Crystal & Case & Method & Remark & Infrared intensity (per cell, summed over both in-plane directions) [km/mol] \\
\hline
otherwise hydrogen-saturated 2×1 silicon (001) surface & band of the bend of SiH bonded to three Si (2 modes per cell) at the reacting site after the step Si2H6(g) → Si2H5* + H* (at the two atoms of one dimer (bare Si and bare Si)), supercell cross-section 2.4 nm² & PBEsol & not checked against measurements; the product may have lower forms; rough, from few k-points & 590 \\